Simulation summary

Q: What does LAK on r2SCAN geometries give for an O atom (bonded to 1 Ga and 3 Zn; 3.09 Å from the defect) at an O vacancy holding one H (charge +1; as H on metal; the missing O was bonded to 2 Ga and 1 Zn; nearest metals Ga at 1.8 Å, Ga at 1.9 Å, Zn at 2.6 Å, Zn at 2.9 Å and Ga at 3.3 Å) in amorphous oxide of Ga and Zn in the atomic ratio 1:1 (remark: such values missed their lab check; a learned potential made the glass)?
A: The quadrupole coupling C_Q of ¹⁷O is 2.03 MHz.

Q: What does LAK on r2SCAN geometries give for an O atom (bonded to 2 Ga and 1 Zn at 1.81 to 2.03 Å) in amorphous oxide of Ga and Zn in the atomic ratio 5:1 (quenched structure 6, no defects) (remark: such values missed their lab check; a learned potential made the glass; the sign means little, as η is near 1)?
A: The quadrupole coupling C_Q of ¹⁷O is -4.70 MHz.

Q: What does LAK on r2SCAN geometries give for a Ga atom (bonded to 4 O; 2.21 Å from the defect) at interstitial H (charge +1; as a hydroxyl; nearest metals Ga at 2.2 Å, Ga at 2.4 Å, Ga at 2.7 Å, Ga at 2.7 Å and Ga at 2.8 Å) in amorphous oxide of In and Ga in the atomic ratio 1:2 (remark: such values missed their lab check; a learned potential made the glass; includes a lasting rearrangement of the glass)?
A: The quadrupole coupling C_Q of ⁷¹Ga is -15.6 MHz.

Q: What does optB88-vdW//rev-vdW-DF2 give for the reaction Ti(CH$_{3}$)Cl$_{3}$* → TiCl$_{3}$* + CH$_{3}$* on Si-terminated C54-TiSi$_{2}$(111) precovered with 3.7 N(CH$_{3}$)$_{2}$ per nm² (periodic surface cell of 1.36 square nanometres) (remark: the same calculation in rev-vdW-DF2 missed its lab check on clean surfaces' barriers; the barrier may be far too high, as the path may not begin at the reactant's lowest pose)?
A: The activation barrier from the adsorbed reactant is 0.74 eV.

Task: estimate the LAK on r2SCAN geometries result for an O atom (bonded to 4 In at 2.14 to 2.25 Å) in amorphous In-Ga oxide (In:Ga = 3:1) (defect-free, quenched sample 6) (remark: such values missed their lab check; a learned potential made the glass).
Answer: quadrupole coupling C_Q of ¹⁷O -1.86 MHz

Q: What does DFT-r2SCAN give for a nearest-neighbor Cu$_{i}$–La$_{Al}$ pair in alpha-alumina (defect charge of +1) (remark: such values missed their lab check)?
A: The initial-state O 1s binding-energy shift from the perfect crystal (mean over 3 atoms 1.6 Å from the defect's centre) is 0.20 eV, the initial-state O 1s binding-energy shift from the perfect crystal (mean over 3 atoms 2.3 Å from the defect's centre) is 0.65 eV, the initial-state O 1s binding-energy shift from the perfect crystal (mean over 3 atoms 3.5 Å from the defect's centre) is -0.07 eV, the initial-state O 1s binding-energy shift from the perfect crystal (mean over 3 atoms 4.2 Å from the defect's centre) is 0.72 eV and the initial-state O 1s binding-energy shift from the perfect crystal (mean over 3 atoms 5.0 Å from the defect's centre) is 0.66 eV.

Q: What does PBEsol ΔSCF on r2SCAN geometries give for O on C's site next to S on C's site in C (Fd-3m) (charge +2, atom: O with 3 C at 1.52 Å, part of the defect) (remark: such values missed their lab check; one k-point can split like atoms by about 0.3 eV)?
A: The core-level O 1s binding-energy shift (relative to interstitial O at charge 0) is 3.56 eV.

Q: What does HSE06 (partly with r2SCAN force constants) + T-matrix and Boltzmann transport give for the B$_{i}$ defect in α-beryllium oxide (+3 charge state, 1 × 10²⁰ defects per cm³, excluding scattering by free carriers, isotropic average) (remark: the same calculation in r2SCAN missed its lab check on dopants that give free carriers; the defect's scattering is probably a little low)?
A: The lattice thermal conductivity at 300 K (free paths limited by boundaries to 20 nm) is 38.7 W/(m K), the lattice thermal conductivity at 300 K (free paths limited by boundaries to 100 nm) is 75.0 W/(m K) and the lattice thermal conductivity at 300 K (free paths limited by boundaries to 1000 nm) is 118 W/(m K).

Task: estimate the DFT-r2SCAN result for cubic SrTiO$_{3}$ (Pm-3m) doped with Ce on 6.25% of the Sr sites (1.0×10²¹ cm⁻³) (neutral dopants in a periodic supercell, undoped r2SCAN lattice parameters, without SOC) (remark: not checked against measurements; forms that distort the whole host were lower).
Answer: mean energy of the lowest minority-spin Ce f level in the conduction band (above the valence band edge) 3.84 eV, bottom of the lowest minority-spin Ce f level in the conduction band (above the valence band edge) 3.72 eV, top of the lowest minority-spin Ce f level in the conduction band (above the valence band edge) 4.21 eV, filling of the lowest minority-spin Ce f level in the conduction band 0.0 % and share on Ce of the lowest minority-spin Ce f level in the conduction band 68 %

Q: What does HISS give for an O vacancy near the interface of SiO2 on Si3N4 (model 2) (within a-SiO$_{2}$, 2.2 Å beyond interface 1, first shell of 2 Si) (remark: one site in one model; the same calculation in HSE06 missed its lab check)?
A: The transition level above valence band of amorphous Si3N4 (+2/0) is 0.71 eV and the transition level above valence band of amorphous Si3N4 (0/-1) is 4.73 eV.

Q: What does r2SCAN on HSE06 geometries give for the La$_{Hf}$ defect in hafnon (hafnium silicate) (charge 0, spin 1/2, about C1 symmetry, nucleus: O with 1 Si at 1.66 Å and 2 Hf at 2.18 to 2.29 Å, 2.25 Å from the atom with the most spin) (remark: the defect's images may have set the spin's place)?
A: The quadrupole coupling eQVzz/h of ¹⁷O is 3.75 MHz and the net spin on the atom (in its Voronoi cell) is 0.321 electrons.

Q: What does HSE06-D3(BJ)//r2SCAN+rVV10 give for the reaction Sn-O-H* + SiMe3(NMe2) → Sn-O-SiMe3* + HNMe2 (next cycle's ligand exchange; following O-H* + SnCl4 → O-SnCl3* + HCl and then O-SnCl3* + H2O → O-SnCl2(OH)* + HCl and then O-SnCl2(OH)* + H2O → O-SnCl(OH)2* + HCl and then O-SnCl(OH)2* + H2O → O-Sn(OH)3* + HCl; the grafted Sn is bonded to one O and one OH of the surface) on α-cristobalite SiO2(101) with 4.9 single silanols per nm² (1.63 nm² cell) (remark: the reference surface relaxed to a lower form; the saddle covers only a later part of the step; the starting fragment isn't quite the equation's)?
A: The calculated gap of the thin slab with its surface states (at the transition state) is 5.01 eV.

Task: estimate the DFT-r2SCAN result for an O atom (bonded to 2 In and 1 Ga; 2.68 Å from the defect) at interstitial H (charge +1; as a hydroxyl; nearest metals In at 2.7 Å, In at 2.7 Å, In at 2.9 Å, Zn at 3.1 Å and In at 3.1 Å) in a-InGaZnO (In:Ga:Zn = 10:1:1) (remark: such values missed their lab check; a learned potential made the glass).
Answer: quadrupole coupling C_Q of ¹⁷O -4.09 MHz and field-gradient asymmetry η 0.47

Q: What does DD-PBE0 on HSE06 geometries give for a nearest-neighbor Si$_{Zr}$–Ga$_{Zr}$ pair in baddeleyite (zirconia) (charge 0, spin 1/2, about C1 symmetry, nucleus: Zr with 7 O at 2.06 to 2.22 Å, 2.22 Å from the atom with the most spin) (remark: a lower, rearranged state exists)?
A: The quadrupole coupling eQVzz/h of ⁹¹Zr is -46.8 MHz and the net spin on the atom (in its Voronoi cell) is -0.012 electrons.

Task: estimate the DFT-r2SCAN result for interstitial H in amorphous In2O3 (in cells of 150 atoms) (Δμ = 0 relative to ½H$_{2}$, E$_{F}$ = CBM, sample 3 with 150 atoms) (remark: a learned potential made the glass; the activation energy is too high, to judge by measurements on In-Ga-Zn oxides).
Answer: lowest formation energy plus long-range migration barrier (charge +1) -0.54 eV

Q: What does HSE06-D3(BJ)//r2SCAN+rVV10 give for the etch step F2(g) → F (on a further Si) + F (on the site's own Si), with the surface's Si-Si (the named bond) parted (the first reaction of F2 near the Si-Si back bond of (*O)(*Si)(*SiF)SiF; O inserted in one of its back bonds) on F-terminated Si(100)-(2×1) (one F per dimer atom) (lateral cell size: 1.18 nm²) (remark: its k-points omit Γ, so the gap may be too wide)?
A: The calculated gap of the thin slab with its surface states (before the step) is 2.10 eV, the highest occupied level of the slab (before the step, relative to vacuum) is -7.22 eV, the lowest unoccupied level of the slab (before the step, relative to vacuum) is -5.11 eV and the calculated gap of the thin slab with its surface states (with the products adsorbed) is 0.99 eV.

Task: estimate the ωB97M-V//ωB97X-D3(BJ) result for the product-side complex along the gas-phase abstraction path from GaF$_{3}$ + GeH$_{3}$ to GaF$_{2}$ + GeH$_{3}$F (spin multiplicity 2) (remark: not checked against measurements).
Answer: enthalpy at 298 K relative to the separated reactants -84.7 kJ/mol

Q: What does r2SCAN molecular dynamics give for one impact of a neutral 15 eV Ar atom on Cl-covered Cu(111) (9.1 Cl nm⁻², added to the bare surface) (along the surface normal, aiming point 0.1 Å from the uppermost Cu atom, trajectory missing Cl 1.6 Å above the top by 1.83 Å and Cl 1.6 Å above the top by 1.97 Å, 0 K slab, depth d > 0 below the host's highest atom, d < 0 above it) (remark: one trajectory, not a mean)?
A: The kinetic energy of the projectile (at 79.5 fs) is 0.17 eV, the kinetic energy of the projectile (at 119.7 fs) is 0.30 eV, the kinetic energy of the projectile (at 159.9 fs) is 0.35 eV, the kinetic energy of the projectile (at 200.1 fs) is 0.39 eV, the kinetic energy of the projectile (at 240.3 fs) is 0.46 eV and the kinetic energy of the projectile (at 280.5 fs) is 0.54 eV.

Task: estimate the DFT-HSE06 result for Zn on Ga's site next to Zn on Ga's site in beta-Ga2O3 (C2/m) (charge -1, spin 1/2, on the Ga site with 4 O at a mean 1.84 Å and the Ga site with 4 O at a mean 1.84 Å, about Cs symmetry, nucleus: Ga with 6 O at 1.95 to 2.02 Å, 3.46 Å from the atom with the most spin) (remark: the isotropic part lacks core polarization).
Answer: isotropic ⁶⁹Ga hyperfine coupling a -7.21 MHz and axial ⁶⁹Ga hyperfine coupling b (A∥ = a + 2b) 0.43 MHz

Task: estimate the HSE06 on r2SCAN geometries result for calcium on the gallium site at the undissociated basal-plane screw dislocation in gallium nitride (P6$_{3}$mc) (Burgers vector 1/3⟨11-20⟩, line along ⟨11-20⟩, core structure: shuffle set, in the middle of a six-membered ring, one defect per 12.7 Å of line) (remark: not checked against measurements).
Answer: most stable charge state (at the core, Fermi level at mid-gap) -1 e, most stable charge state (in the bulk, Fermi level at mid-gap) -1 e, transition level above the bulk valence band (0/-1, at the core) 0.54 eV and transition level above the bulk valence band (0/-1, in the bulk) 0.31 eV

Task: estimate the LAK on r2SCAN geometries result for an O atom (bonded to 1 In, 1 Ga and 1 Zn at 1.83 to 2.10 Å) in amorphous In-Ga-Zn oxide (In:Ga:Zn = 1:3:6) (defect-free, quenched sample 7) (remark: such values missed their lab check; a learned potential made the glass; the sign means little, as η is near 1).
Answer: quadrupole coupling C_Q of ¹⁷O 3.94 MHz

Task: estimate the DD-PBE0 result for H at an interstitial site in amorphous In-Ga-Sn oxide (In:Ga:Sn = 4:1:1 at. ratio) (Δμ = 0 relative to ½H$_{2}$, E$_{F}$ = CBM, sample 3 with 155 atoms) (remark: a learned potential made the glass; not checked against measurements; includes a lasting rearrangement of the glass).
Answer: formation energy at the most stable site (charge -1, as a hydroxyl beside two trapped electrons) -0.50 eV

Task: estimate the r2SCAN+rVV10 result for HfO$_{2}$:Ba (Pca2₁, 6.25% cation-site substitution, 3.12% of O sites vacant for charge balance) ((001) thin film, in-plane biaxial strain -2%, one Hf$_{30}$Ba$_{2}$O$_{62}$ quasirandom supercell, homogeneous ferroelectric switching along the Pbcm path in which O²⁻ penetrates the cation planes) (remark: this method missed its lab check; real films switch at far lower fields).
Answer: intrinsic coercive field from the path's steepest slope (forward) 20.0 MV/cm and intrinsic coercive field from the path's steepest slope (backward) 17.3 MV/cm

Q: What does HSE06 on r2SCAN geometries give for oxygen interstitial at the C-core 90-degree Shockley partial in silicon carbide (F$\bar{4}$3m) (Burgers vector 1/6⟨112⟩, line along ⟨110⟩, glide plane (111), core structure: glide set, with the double-period reconstruction, one defect per 12.3 Å of line) (remark: the same calculation in r2SCAN missed its lab check in Si; the core shifts or is rebuilt, so it depends on the defects' spacing)?
A: The binding energy to the dislocation (positive if they attract, Fermi level at mid-gap, charge +2 at the core and 0 in the bulk) is 4.62 eV.

Task: estimate the DFT-PBEsol result for niobium trialuminide (I4/mmm) (D0₂₂ structure, equibiaxial tension in (001), normal direction relaxed).
Answer: mean in-plane true stress (at 0.8% biaxial strain) 2.62 GPa, mean in-plane true stress (at 2% biaxial strain) 6.16 GPa, mean in-plane true stress (at 4% biaxial strain) 11.1 GPa, mean in-plane true stress (at 6% biaxial strain) 15.1 GPa, mean in-plane true stress (at 8% biaxial strain) 18.2 GPa and mean in-plane true stress (at 10% biaxial strain) 20.6 GPa

Q: What does LC-ωPBE-D3(BJ)/SMD//B3LYP-D4 give for the reaction in which H$_{2}$O$_{2}$ in water oxidizes the silicon–germanium bond of the SiGe model cluster SiH$_{2}$(GeH$_{3}$)-GeH$_{3}$ (2 additional explicit water molecules, 1 M etchant, stepwise oxidation) (remark: this method missed its lab check; ωB97M-V's barriers for Ge and SiGe are far above those from measured etch rates)?
A: The Gibbs energy barrier at 25 °C (largest rise from the reactants or any minimum reached first) is 149.6 kJ/mol and the log10 of the Eyring rate per bond in s⁻¹ (25 °C, 1 mol/L of etchant) is -13.4.

Q: What does DFT-r2SCAN give for O diffusion along the Σ3(112)[1$\bar{1}$0] symmetric tilt GB in fcc Ir (remark: this method missed its lab check)?
A: The energy of the substitutional O above the most stable state of O there is 0.07 eV and the energy of the interstitial O above the most stable state of O there is 0.00 eV.

Task: estimate the PBEsol ΔSCF on r2SCAN+rVV10 geometries result for a C atom (in C8H23N4Ti; bonded to 2 H and N, and to 3 W of the surface; one of 2 alike) of reacted Ti(NMe2)4 (split into C8H23N4Ti (on W) and H (on W)) on pristine W(110) (0.88 nm⁻² coverage) (remark: not checked against measurements; other products may be lower).
Answer: core-level C 1s binding-energy shift (relative to C bonded to 3 H and N in gaseous Ti(NMe2)4, a mean over 8 such atoms, after adding the adsorbate-free surface's work function) -0.34 eV

Q: What does r2SCAN+rVV10 give for the etch step (*N)2(*NH)Si(NH2) + HF(g) → (*N)(*NH)SiF(NH2) + *NH (HF breaking the Si-N back bond (to *N), with a neighbouring group of the surface as the proton's relay) on non-crystalline Si$_{3}$N$_{4}$ with surface concentrations [NH$_{2}$] = 4.3 nm⁻² and [NH] = 4.3 nm⁻² (scission of the 1.85 Å bond at the Si with starting Si-N bonds of 1.71, 1.71, 1.81 and 1.85 Å, in-plane cell area 1.16 nm²) (remark: this method missed its lab check on barriers; a higher saddle may lie on the way; its edge-sharing tetrahedra may be unusually reactive; one patch of a glass that a learned potential made; one site of one small amorphous model; the saddle covers only a later part of the step; the saddle covers only part of the step; the surface is metastable, as it has a lower form)?
A: The reverse barrier is 2.24 eV.

Q: What does DFT-PBEsol give for BaTiO$_{3}$ (perovskite, 8 f.u. cell, 1 La in place of Ba, 1 Sc in place of Ti) (single SQS cell clamped at its stress-free shape and volume, R3m space group, pseudocubic setting with a ≤ b ≤ c, one domain, T = 0 K) (remark: the same calculation in r2SCAN+rVV10 missed its lab check; the cell is polar, so this may be a frozen ferroelectric's response)?
A: The mean static permittivity is 59.0, the static permittivity along a is 59.0, the static permittivity along b is 59.0 and the static permittivity along c is 59.0.

Q: What does DFT-PBEsol give for interstitial Mo in zinc-blende GaAs (F-43m) (in the lowest form on its migration path) (remark: the same calculation in r2SCAN missed its lab check)?
A: The relaxation volume (charge +2, Fermi level at the valence band top) is 11.6 Å³ and the relaxation volume (charge +2, Fermi level at the conduction band bottom) is 45.8 Å³.

Task: estimate the LAK on r2SCAN geometries result for a Ga atom (bonded to 4 O; 3.69 Å from the defect) at an O vacancy holding two H (charge 0; as two H on metals; the missing O was bonded to 2 In and 2 Zn; nearest metals In at 2.2 Å, In at 2.2 Å, Zn at 2.4 Å, Zn at 3.1 Å and Zn at 3.1 Å) in a-InGaZnO (In:Ga:Zn = 2:1:3) (remark: such values missed their lab check; a learned potential made the glass).
Answer: quadrupole coupling C_Q of ⁷¹Ga 8.1 MHz